Relaxed structures from a DFT study of an O vacancy near the interface of amorphous Al2O3 on ZnO(11-20)

They can include metastable forms and reference structures, such as a clean host or a free molecule. Learned potentials proposed many of the starting structures, and made any amorphous part.

A periodic cell (Al100O277Zn128, charge +1, net moment 1 μB), relaxed in HSE06:
505
Lattice="11.2082 10.4233 0 -11.2082 10.4233 0 0 0 24.4161" pbc="T T T"
Zn -3.675 13.122 0.241
Zn 7.519 13.143 0.238
O -7.267 7.174 0.498
O 3.947 7.171 0.502
O -1.529 1.748 0.575
Zn 3.834 5.167 0.599
O 7.553 10.048 0.58
O -3.656 10.051 0.578
Zn -1.662 10.214 0.573
Zn 9.548 10.216 0.572
O -1.548 12.175 0.575
Zn 3.835 15.592 0.596
O -3.657 4.613 0.722
O 1.864 4.639 0.74
O 1.86 15.061 0.739
Zn 1.854 2.632 0.773
O -1.738 7.294 0.819
Zn -3.582 7.925 0.792
Zn 1.992 7.926 0.756
Zn 7.627 7.931 0.797
O -9.211 9.825 0.822
O 2.003 9.822 0.819
O -7.431 12.518 0.828
O 3.777 12.516 0.828
Zn 1.855 13.053 0.77
O -3.639 15.004 0.76
O -1.74 17.714 0.817
Zn 1.992 18.352 0.761
Zn -1.898 5.257 0.906
Zn -7.466 10.506 0.905
Zn 3.747 10.506 0.907
Zn -1.889 15.677 0.899
Zn -0.867 2.54 2.249
Zn -6.387 7.821 2.246
Zn 4.826 7.824 2.245
O -4.504 12.506 2.22
O 6.713 12.519 2.204
Zn -0.865 12.958 2.246
O 4.725 4.661 2.289
Zn -4.576 5.218 2.261
O -4.53 7.222 2.345
O -6.349 9.812 2.33
O -0.828 9.79 2.333
O 4.869 9.811 2.33
O 10.372 9.788 2.337
Zn 1.033 10.418 2.349
Zn -4.492 10.552 2.284
Zn 6.723 10.568 2.286
O 4.719 15.089 2.28
Zn -4.577 15.636 2.264
O 1.036 1.988 2.382
O -0.809 4.542 2.361
O 1.124 7.197 2.425
O 6.684 7.21 2.354
Zn -0.733 7.831 2.409
Zn -10.185 10.42 2.351
O 1.036 12.411 2.382
Zn -6.343 13.111 2.383
Zn 4.871 13.12 2.381
O -0.81 14.961 2.37
O 1.115 17.618 2.425
Zn -0.737 18.256 2.408
Zn 1.028 5.243 2.453
Zn 1.032 15.665 2.451
O -1.734 1.987 3.93
O -3.628 4.622 3.93
Zn 3.85 5.245 3.942
O -7.306 7.225 3.904
O 3.917 7.22 3.909
O -3.599 9.812 3.897
O 7.605 9.815 3.9
Zn -7.32 10.417 3.948
O -1.733 12.402 3.932
O 3.904 12.413 3.947
Zn -3.592 13.046 3.852
Zn 7.61 13.07 3.858
Zn 3.866 15.668 3.949
Zn 2.011 2.587 3.981
O 2.013 4.571 4.003
Zn -1.751 5.189 3.988
O -1.718 7.176 3.99
Zn -3.588 7.818 3.957
Zn 7.625 7.84 3.953
Zn 2.044 7.854 4.015
O -9.195 9.822 3.991
O 2.029 9.825 3.987
Zn -1.727 10.416 3.953
Zn 3.906 10.427 3.951
Zn 9.475 10.433 3.955
O -7.312 12.409 3.95
Zn 2.024 13.008 3.976
O -3.623 15.025 3.971
O 2.009 14.993 4.002
Zn -1.746 15.617 3.983
O -1.724 17.594 3.994
Zn 2.035 18.274 4.018
Zn -4.512 10.389 5.529
Zn 6.712 10.434 5.545
O -4.498 12.411 5.533
O 6.714 12.41 5.522
Zn -0.773 12.99 5.54
Zn -4.587 15.676 5.485
O 1.088 1.971 5.609
Zn -0.786 2.589 5.552
O -0.784 4.571 5.592
O 4.817 4.579 5.568
Zn -4.523 5.219 5.558
Zn 1.08 5.196 5.627
O -4.507 7.206 5.596
O 1.108 7.179 5.623
O 6.704 7.182 5.599
Zn -6.38 7.808 5.552
Zn -0.769 7.795 5.595
Zn 4.824 7.83 5.555
O -6.379 9.791 5.56
O -0.779 9.785 5.578
O 4.844 9.795 5.561
O 10.414 9.783 5.581
Zn -10.132 10.416 5.605
Zn 1.094 10.412 5.602
O 1.095 12.395 5.609
Zn -6.387 13.011 5.568
Zn 4.844 13.034 5.564
O -0.807 14.979 5.607
O 4.81 15.018 5.558
Zn 1.092 15.613 5.62
O 1.089 17.592 5.625
Zn -0.774 18.234 5.589
Zn 7.656 13.005 7.148
O -1.684 1.947 7.194
Zn 2.033 2.574 7.227
O -3.572 4.563 7.155
O 2.034 4.555 7.23
Zn -1.7 5.175 7.233
Zn 3.883 5.195 7.2
O -7.303 7.169 7.182
O -1.694 7.164 7.219
O 3.919 7.168 7.182
Zn -3.561 7.799 7.216
Zn 2.04 7.791 7.245
Zn 7.646 7.802 7.216
O -9.185 9.765 7.208
O -3.561 9.798 7.161
O 2.04 9.771 7.208
O 7.646 9.763 7.155
Zn -1.668 10.35 7.237
Zn -7.317 10.389 7.18
Zn 3.909 10.406 7.18
Zn 9.512 10.394 7.232
O -7.297 12.376 7.184
O -1.677 12.369 7.199
O 3.922 12.386 7.182
Zn -3.552 12.782 7.158
Zn 2.05 12.996 7.228
O 2.022 14.979 7.231
Zn -1.586 15.623 7.25
Zn 3.895 15.61 7.197
O -1.703 17.557 7.219
Zn 2.034 18.209 7.244
Zn -0.739 2.533 8.82
O -0.757 4.515 8.839
O 4.867 4.541 8.792
Zn -4.496 5.174 8.772
O 6.737 7.124 8.846
Zn -6.357 7.771 8.805
Zn -0.735 7.751 8.831
Zn 4.855 7.786 8.803
O 10.445 9.736 8.849
O -6.36 9.752 8.775
O 4.864 9.752 8.772
Zn -4.487 10.328 8.826
Zn -10.109 10.385 8.838
Zn 1.117 10.376 8.843
Zn 6.737 10.373 8.802
O -4.46 12.345 8.797
O 6.754 12.351 8.785
Zn -0.722 12.932 8.838
Zn -6.338 12.975 8.788
Zn 4.89 12.995 8.788
O -0.761 14.92 8.843
O 4.839 14.977 8.812
Zn -4.51 15.601 8.794
Zn -0.738 18.193 8.837
O 1.144 1.943 8.872
Zn 1.108 5.14 8.876
O 1.137 7.127 8.877
O -4.479 7.158 8.857
O -0.748 9.736 8.861
O 1.154 12.363 8.873
Zn 1.129 15.559 8.887
O 1.121 17.543 8.876
O -3.548 4.499 10.334
O -3.536 14.906 10.293
O -1.623 1.838 10.448
Zn 3.916 5.135 10.443
O -7.257 7.12 10.43
O -1.65 7.075 10.43
O 3.968 7.113 10.423
O -9.169 9.714 10.409
O -3.514 9.687 10.383
O 2.056 9.71 10.413
O 7.69 9.682 10.366
Zn -7.317 10.372 10.385
Zn 3.908 10.378 10.38
O -7.22 12.362 10.408
O 3.995 12.362 10.407
Zn -3.473 12.918 10.403
Zn 7.725 12.941 10.386
O -1.653 17.492 10.423
Zn 2.111 2.538 10.5
O 2.052 4.533 10.488
Zn -1.671 5.079 10.505
Zn -3.516 7.715 10.485
Zn 2.094 7.746 10.478
Zn 7.695 7.725 10.482
O -1.617 12.252 10.453
Zn 2.123 12.957 10.507
O 2.045 14.952 10.501
Zn -1.662 15.505 10.517
Zn 3.918 15.562 10.45
Zn 2.084 18.173 10.475
Zn -1.634 10.25 10.573
Zn 9.566 10.268 10.562
O -6.287 9.726 11.928
O 4.928 9.725 11.929
Zn -0.576 2.367 12.029
Zn -4.405 5.078 12.022
O 6.798 12.256 12.049
Zn -0.566 12.783 12.038
Zn -4.4 15.502 12.01
O -0.679 4.346 12.082
Zn -0.742 7.604 12.096
Zn -6.337 7.734 12.074
Zn 4.875 7.737 12.073
Zn -4.401 10.217 12.098
Zn 6.813 10.227 12.081
O -4.41 12.253 12.051
Zn -6.32 12.91 12.089
Zn 4.89 12.915 12.089
O -0.675 14.764 12.076
O -6.301 14.936 12.084
O 4.896 14.939 12.099
Zn -0.747 18.035 12.093
O 1.307 1.784 12.153
Zn 1.161 5.083 12.231
O -4.477 7.065 12.244
O 1.226 7.147 12.241
O 6.736 7.059 12.231
O -0.679 9.587 12.216
Zn -10.011 10.237 12.162
Zn 1.207 10.231 12.163
O 1.314 12.202 12.157
Zn 1.163 15.511 12.237
O 1.218 17.575 12.239
O -0.688 20.016 12.208
O -3.188 4.12 13.131
O -3.18 14.537 13.098
O -1.985 6.496 13.204
O -3.126 9.244 13.187
O 8.076 9.245 13.178
O -8.541 9.399 13.215
O 2.674 9.394 13.218
O -1.99 16.915 13.191
O 2.475 4.161 13.382
O 3.756 6.771 13.403
O -1.9 11.948 13.42
O 9.305 11.95 13.423
O -7.477 12.019 13.383
O 3.733 12.019 13.384
Al -3.439 12.865 13.439
Al 7.763 12.866 13.44
O 2.466 14.587 13.402
O 3.747 17.198 13.408
Al -7.057 10.314 13.514
Al 4.156 10.313 13.513
Al 4.005 5.017 13.597
Al -3.348 7.549 13.589
Al 7.861 7.55 13.584
Al 2.292 7.745 13.591
Al -1.539 15.237 13.644
Al 3.999 15.444 13.61
Al 2.286 18.174 13.587
Al -1.543 4.814 13.652
Al 2.184 2.392 13.773
Al 2.186 12.809 13.784
Al -1.617 9.929 13.915
Al 9.585 9.934 13.909
O 0.206 15.967 14.345
O 0.568 2.87 14.362
O 0.212 5.542 14.354
O 0.565 13.293 14.36
O -5.662 9.984 14.451
O 5.541 9.979 14.46
O -0.117 0.256 14.611
O -0.114 10.679 14.615
Al -0.817 1.943 14.85
O -1.273 8.327 14.842
O -4.417 12.425 14.823
O 6.788 12.422 14.826
O -1.281 18.747 14.829
Al -0.817 12.363 14.85
O -6.29 14.634 14.851
O 4.917 14.633 14.86
O -1.689 3.701 15.083
O 1.359 8.116 15.093
O -1.701 14.123 15.071
O 1.353 18.54 15.089
Al -0.062 7.064 15.163
Al -0.068 17.488 15.157
Al 1.275 4.341 15.304
O -3.69 7.315 15.334
O 7.515 7.312 15.328
Al 1.28 14.767 15.291
Al -4.418 10.693 15.387
Al 6.787 10.692 15.389
O -2.656 10.387 15.515
O 8.548 10.379 15.514
O 2.739 5.544 15.698
Al -10.225 9.855 15.711
Al 0.985 9.854 15.714
O -8.792 10.795 15.716
O 2.415 10.799 15.717
O 2.743 15.969 15.697
O 2.514 2.983 15.765
O 2.513 13.406 15.768
Al -5.059 13.638 15.955
Al 6.15 13.64 15.957
Al 3.778 4.149 16.252
O -4.349 4.851 16.259
O -6.233 7.702 16.331
O 4.973 7.702 16.331
Al -2.239 7.793 16.28
Al 3.777 14.571 16.258
O -4.35 15.274 16.254
Al -2.243 18.22 16.273
Al -4.902 6.522 16.432
Al 6.303 6.521 16.429
O -1.079 1.817 16.608
O -0.912 6.648 16.645
O -1.077 12.249 16.608
O -0.916 17.076 16.639
Al -1.239 3.573 16.786
Al -1.24 14.005 16.774
O 0.359 4.365 16.877
Al -8.05 11.929 16.855
Al 3.157 11.928 16.86
O -6.565 13.107 16.929
O 4.643 13.108 16.937
O 0.355 14.799 16.859
Al 3.438 6.737 16.978
Al 3.441 17.162 16.978
O -4.875 10.495 17.067
O 6.332 10.496 17.071
Al -1.758 10.612 17.084
Al 9.446 10.607 17.083
O -0.121 9.737 17.208
O -0.123 20.156 17.205
O -3.945 13.167 17.355
O 7.266 13.167 17.357
O 4.537 5.365 17.467
O 4.536 15.789 17.471
Al -6.188 9.123 17.616
Al 5.019 9.122 17.617
O 1.724 6.813 17.721
O -2.504 8.791 17.681
O 8.7 8.791 17.678
O 1.725 17.238 17.717
O -7.277 10.489 17.839
O 3.929 10.487 17.84
Al -3.789 4.568 17.916
Al -3.792 14.99 17.912
Al 0.18 5.908 17.983
O -4.007 6.579 18.001
Al 0.181 16.332 17.975
O -4.009 17 17.998
O -2.022 4.428 18.145
O -2.025 14.85 18.137
Al -4.185 11.679 18.226
Al 7.024 11.68 18.228
O -7.346 7.9 18.397
O 3.861 7.898 18.397
O -9.057 12.033 18.434
O 2.153 12.034 18.44
O -2.533 11.16 18.617
O 8.675 11.158 18.618
O 2.769 4.161 18.878
Al -3.627 8.085 18.867
Al 7.579 8.082 18.866
Al -0.113 9.039 18.859
O 2.771 14.583 18.885
Al -0.11 19.464 18.857
Al 4.495 4.489 19.031
Al 4.498 14.91 19.033
Al 1.321 3.056 19.11
O -0.52 7.316 19.123
Al 2.345 7.66 19.137
O -5.074 9.097 19.134
O 6.133 9.094 19.135
Al 1.32 13.48 19.119
O -0.518 17.741 19.119
Al 2.346 18.082 19.136
Al -8.378 10.567 19.181
Al 2.829 10.565 19.184
O -4.957 14.594 19.228
O 6.254 14.592 19.231
O -9.581 9.254 19.296
O 1.625 9.253 19.297
O -0.345 2.394 19.363
O 0.381 4.756 19.405
O -0.343 12.813 19.371
O 0.376 15.175 19.39
Al -1.244 3.953 19.736
Al -1.245 14.374 19.727
O -4.921 11.896 19.911
O 6.288 11.894 19.914
Al -1.528 11.691 20.081
Al 9.683 11.693 20.078
O -0.826 9.956 20.195
O 10.386 9.958 20.195
O -2.566 2.78 20.305
O -2.568 13.205 20.302
Al -5.487 10.255 20.43
Al 5.721 10.252 20.432
O 2.177 6.651 20.482
O -3.06 7.73 20.491
O 8.149 7.728 20.489
Al -4.242 13.555 20.501
Al 6.969 13.554 20.506
O 2.176 17.072 20.48
Al -1.412 6.963 20.635
O -7.291 10.312 20.64
O 3.917 10.307 20.641
Al -1.409 17.386 20.628
Al 2.322 4.816 20.666
Al 2.334 15.238 20.673
O 4.187 4.736 20.776
O 4.193 15.159 20.778
O 1.762 3.052 20.879
O -1.742 5.236 20.892
O 1.76 13.48 20.887
O -1.74 15.659 20.884
O -4.333 4.371 21.798
O -0.181 7.624 21.763
O 6.635 9.647 21.821
O -4.574 9.651 21.82
O -4.335 14.795 21.794
O -0.182 18.042 21.761
O -1.067 1.191 21.966
Al -0.332 9.945 21.952
O -9.824 10.592 22.025
O 1.383 10.588 22.02
O -1.074 11.608 21.968
Al -0.331 20.374 21.953
Al 5.284 5.077 22.09
O -5.751 6.836 22.137
O 5.456 6.836 22.136
Al 1.601 7.103 22.131
Al -4.112 7.782 22.098
Al 7.096 7.779 22.098
Al 5.287 15.5 22.094
Al 1.603 17.531 22.128
Al 1.649 1.971 22.201
Al 1.647 12.388 22.202
Al -8.067 10.118 22.316
Al 3.141 10.113 22.318
O 1.836 5.287 22.361
O 1.843 15.715 22.366
Al -2.563 4.945 22.482
O -8.273 8.281 22.516
O 2.934 8.277 22.523
Al -2.563 15.367 22.468
O -7.904 12.001 22.709
O 3.302 11.995 22.709
O -2.74 6.786 22.774
O -2.742 17.202 22.774
O -2.419 3.317 23.111
O -2.415 13.746 23.108
Al -1.086 2.281 23.364
Al -6.632 7.925 23.387
Al 4.577 7.923 23.389
O -1.04 9.228 23.427
Al -1.088 12.702 23.362
O -1.044 19.651 23.423
O 0.679 2.758 23.496
Al -0.983 7.366 23.533
O 0.677 13.162 23.501
O -6.573 14.592 23.492
O 4.631 14.588 23.491
Al -0.986 17.79 23.529
O -0.899 5.331 23.58
O -6.694 9.813 23.557
O 4.516 9.809 23.558
Al -4.85 10.159 23.587
Al 6.359 10.158 23.588
O -5.083 11.994 23.632
O 6.122 11.992 23.628
O -0.894 15.756 23.579
Al -6.652 12.817 23.657
Al 4.554 12.814 23.656
Al 0.849 5.112 23.764
O 6.387 8.247 23.787
O -4.823 8.251 23.785
Al 0.854 15.551 23.767
O 0.877 7.003 23.903
O 0.877 17.434 23.902
